DFT results

Within r2SCAN+rVV10, one N2 molecule on free-standing graphene with a divacancy whose 4 rim atoms are replaced by O (at the transition state for passing through) is found to have a highest harmonic vibrational frequency of the guest (sheet fixed) of 2447 cm⁻¹, a 2nd highest harmonic vibrational frequency of the guest (sheet fixed) of 416 cm⁻¹, a guest harmonic frequency ω (mode 3 in descending order, sheet held stationary) of 395 cm⁻¹, a 4th largest harmonic eigenfrequency of the guest with the host lattice fixed of 348 cm⁻¹, a 5th largest harmonic eigenfrequency of the guest with the host lattice fixed of 275 cm⁻¹ and an imaginary wavenumber of the unstable mode along the path with the membrane kept stationary of 168 cm⁻¹.